Simulation summary

amorphous InGaZnO4 generated with a cooling rate of 3 K/ps, In atom (neighbours O at 2.11, 2.12, 2.18 and 2.47 Å; H at 1.76 Å; nearest metal Zn at 3.30 Å; 1.76 Å from the defect) at an O vacancy holding two H (charge 0; as two H on metals; the missing O was bonded to 1 In, 1 Ga and 2 Zn; nearest metals Ga at 1.9 Å, Zn at 2.2 Å, In at 2.4 Å, Zn at 2.5 Å and Ga at 3.5 Å); LAK ΔSCF on r2SCAN geometries (remark: not checked against measurements; a learned potential made the glass); In 3d binding energy relative to the average for indium in the defect-free film: -0.04 eV